Simulation summary

Crystal	Symmetry	Functional	Result
Ba2 Bi5 Pd3	Ibam	r²SCAN+rVV10	mean Bader basin volume V_Bader of Ba 28.1 Å^3; mean Bader basin volume V_Bader of Pd 23.8 Å^3; mean Bader basin volume V_Bader of Bi 30.7 Å^3
Al2 Ir1 V1	Fm-3m	r2SCAN	mean Bader basin volume V_Bader of V 12.2 Å^3; mean Bader basin volume V_Bader of Ir 31.4 Å^3; mean Bader basin volume V_Bader of Al 6.1 Å^3
Ag7Zn2GaSn2	Cmmm	r2SCAN	mean Bader basin volume V_Bader of Ag 18.6 Å^3; mean Bader basin volume V_Bader of Zn 15.4 Å^3; mean Bader basin volume V_Bader of Ga 16.0 Å^3; mean Bader basin volume V_Bader of Sn 22.2 Å^3
AgCu2TaSe4	P-42m	r²SCAN+rVV10	mean Bader basin volume V_Bader of Ag 23.1 Å^3; mean Bader basin volume V_Bader of Cu 14.6 Å^3; mean Bader basin volume V_Bader of Ta 14.5 Å^3; mean Bader basin volume V_Bader of Se 31.7 Å^3
La8Co4Ag	C2/m	r2SCAN	mean Bader basin volume V_Bader of La 32.2 Å^3; mean Bader basin volume V_Bader of Co 23.5 Å^3; mean Bader basin volume V_Bader of Ag 31.0 Å^3
CsAgZnI4	P21/m	r²SCAN+rVV10	mean Bader basin volume V_Bader of Cs 41.0 Å^3; mean Bader basin volume V_Bader of Ag 24.2 Å^3; mean Bader basin volume V_Bader of Zn 14.9 Å^3; mean Bader basin volume V_Bader of I 48.2 Å^3
Ra4SbBr4	C2/m	r²SCAN+rVV10	mean Bader basin volume V_Bader of Ra 36.1 Å^3; mean Bader basin volume V_Bader of Sb 60.2 Å^3; mean Bader basin volume V_Bader of Br 45.5 Å^3
Mn2 Ni1 O12 P3	C2	r²SCAN+U	mean Bader basin volume V_Bader of Ni 10.3 Å^3; mean Bader basin volume V_Bader of Mn 7.1 Å^3; mean Bader basin volume V_Bader of P 2.8 Å^3; mean Bader basin volume V_Bader of O 14.5 Å^3
Ca1 Pd6 Sn1	P-6m2	r2SCAN	mean Bader basin volume V_Bader of Ca 11.2 Å^3; mean Bader basin volume V_Bader of Pd 17.4 Å^3; mean Bader basin volume V_Bader of Sn 16.3 Å^3
RbLi2H3	I4/mmm	r2SCAN	mean Bader basin volume V_Bader of Rb 25.7 Å^3; mean Bader basin volume V_Bader of Li 3.8 Å^3; mean Bader basin volume V_Bader of H 15.4 Å^3
In1 Te8 Ti5	C2/m	r²SCAN+rVV10	mean Bader basin volume V_Bader of In 29.7 Å^3; mean Bader basin volume V_Bader of Ti 11.6 Å^3; mean Bader basin volume V_Bader of Te 34.8 Å^3
C6H10O5	C2	r²SCAN+rVV10	mean Bader basin volume V_Bader of C 6.6 Å^3; mean Bader basin volume V_Bader of H 4.7 Å^3; mean Bader basin volume V_Bader of O 15.2 Å^3
Sr2CuAu6Si	R-3m	r2SCAN	mean Bader basin volume V_Bader of Sr 20.4 Å^3; mean Bader basin volume V_Bader of Cu 12.9 Å^3; mean Bader basin volume V_Bader of Au 26.7 Å^3; mean Bader basin volume V_Bader of Si 9.9 Å^3
Co5 Pt1	P4/mmm	r2SCAN	mean Bader basin volume V_Bader of Co 10.8 Å^3; mean Bader basin volume V_Bader of Pt 16.1 Å^3
I6 O18 Pa1 Rb2	R-3	r2SCAN	mean Bader basin volume V_Bader of Rb 26.1 Å^3; mean Bader basin volume V_Bader of Pa 17.8 Å^3; mean Bader basin volume V_Bader of I 17.9 Å^3; mean Bader basin volume V_Bader of O 16.6 Å^3
BaCu2Sb4	Fddd	r²SCAN+rVV10	mean Bader basin volume V_Bader of Ba 31.1 Å^3; mean Bader basin volume V_Bader of Cu 17.9 Å^3; mean Bader basin volume V_Bader of Sb 33.2 Å^3
K3HgPb4	Pmmn	r2SCAN	mean Bader basin volume V_Bader of K 26.1 Å^3; mean Bader basin volume V_Bader of Hg 37.2 Å^3; mean Bader basin volume V_Bader of Pb 49.3 Å^3
Hf3GeN	Cmcm	r2SCAN	mean Bader basin volume V_Bader of Hf 15.1 Å^3; mean Bader basin volume V_Bader of Ge 23.2 Å^3; mean Bader basin volume V_Bader of N 12.1 Å^3
Cs3 Eu1 O6 Sb2	P-3m1	r2SCAN	mean Bader basin volume V_Bader of Cs 34.4 Å^3; mean Bader basin volume V_Bader of Eu 15.7 Å^3; mean Bader basin volume V_Bader of Sb 28.2 Å^3; mean Bader basin volume V_Bader of O 16.4 Å^3
Bi1 Ca1 O6 Rh1	P-31c	r2SCAN	mean Bader basin volume V_Bader of Ca 12.3 Å^3; mean Bader basin volume V_Bader of Bi 13.5 Å^3; mean Bader basin volume V_Bader of Rh 10.0 Å^3; mean Bader basin volume V_Bader of O 14.5 Å^3
Al2(HPO3)3·4H2O	P2_1	r2SCAN	mean Bader basin volume V_Bader of Al 3.2 Å^3; mean Bader basin volume V_Bader of H 4.1 Å^3; mean Bader basin volume V_Bader of P 3.6 Å^3; mean Bader basin volume V_Bader of O 16.1 Å^3
Au3 Ga2 Te4	C2/c	r²SCAN+rVV10	mean Bader basin volume V_Bader of Au 25.4 Å^3; mean Bader basin volume V_Bader of Ga 16.2 Å^3; mean Bader basin volume V_Bader of Te 37.8 Å^3
F10 Hg3 Nb2 O4 S1	Fdd2	r²SCAN+rVV10	mean Bader basin volume V_Bader of Hg 25.8 Å^3; mean Bader basin volume V_Bader of Nb 8.6 Å^3; mean Bader basin volume V_Bader of S 3.4 Å^3; mean Bader basin volume V_Bader of O 15.0 Å^3; mean Bader basin volume V_Bader of F 15.3 Å^3
Cu1 Hf10 Sb5	I422	r2SCAN	mean Bader basin volume V_Bader of Hf 17.3 Å^3; mean Bader basin volume V_Bader of Cu 18.4 Å^3; mean Bader basin volume V_Bader of Sb 28.2 Å^3
In1 O6 Y3	R-3	r2SCAN	mean Bader basin volume V_Bader of Y 13.0 Å^3; mean Bader basin volume V_Bader of In 11.8 Å^3; mean Bader basin volume V_Bader of O 15.7 Å^3
CuMg2Se3	P63/mcm	r2SCAN	mean Bader basin volume V_Bader of Cu 16.0 Å^3; mean Bader basin volume V_Bader of Mg 6.1 Å^3; mean Bader basin volume V_Bader of Se 33.0 Å^3
Pt6 Rh1 Ru1	P4/mmm	r2SCAN	mean Bader basin volume V_Bader of Ru 13.1 Å^3; mean Bader basin volume V_Bader of Rh 13.6 Å^3; mean Bader basin volume V_Bader of Pt 15.5 Å^3
Sc2MgPd4Al	P4/mmm	r2SCAN	mean Bader basin volume V_Bader of Sc 10.2 Å^3; mean Bader basin volume V_Bader of Mg 5.7 Å^3; mean Bader basin volume V_Bader of Pd 23.8 Å^3; mean Bader basin volume V_Bader of Al 9.8 Å^3
La3 N1 Te3	C2/m	r²SCAN+rVV10	mean Bader basin volume V_Bader of La 23.2 Å^3; mean Bader basin volume V_Bader of N 16.9 Å^3; mean Bader basin volume V_Bader of Te 44.7 Å^3
Ba3Mg3In8	Immm	r2SCAN	mean Bader basin volume V_Bader of Ba 28.9 Å^3; mean Bader basin volume V_Bader of Mg 14.7 Å^3; mean Bader basin volume V_Bader of In 34.9 Å^3
ordered MoTe1.5S0.5	P3m1	r²SCAN+rVV10	mean Bader basin volume V_Bader of Mo 15.2 Å^3; mean Bader basin volume V_Bader of Te 29.0 Å^3; mean Bader basin volume V_Bader of S 23.5 Å^3
Cu2 Ga3 Ti2	Cmcm	r2SCAN	mean Bader basin volume V_Bader of Ti 11.3 Å^3; mean Bader basin volume V_Bader of Cu 13.8 Å^3; mean Bader basin volume V_Bader of Ga 16.9 Å^3